DFT results

## the reaction Ru(cyclo[C(CHCH3)CHCHCHCH])* → Ru* + cyclo[C(CHCH3)CHCHCHCH]* on Ru(10-11)
optB88-vdW//rev-vdW-DF2 results
remark: this method puts whole depositions too far uphill
reaction energy at infinite separation of the adsorbed species: -0.20 eV

## a-Si3N4 with 4.3 NH2/nm² and 4.3 NH/nm², reaction [C7H5O2]* + MoCl5 → Cl* + [C7H5O2]MoCl4 at a full inhibitor layer of benzoic acid (bound by PhCOOH + NH2* → C7H5O2* + NH3; 4.3 per nm²), less one molecule per cell,, 1.16 nm² periodic slab model
r²SCAN+rVV10 results
remark: not checked against measurements; its edge-sharing tetrahedra may be unusually reactive; one patch of a glass that a learned potential made; the slab has a lower form
saddle-point energy relative to the isolated reactants: 1.54 eV
ETS − EIS, with the adsorbed state as initial state (IS): 2.22 eV
ΔE_rxn (separated reactants → adsorbed products): -0.29 eV
reaction energy including product desorption, relative to the separated reactants: 0.17 eV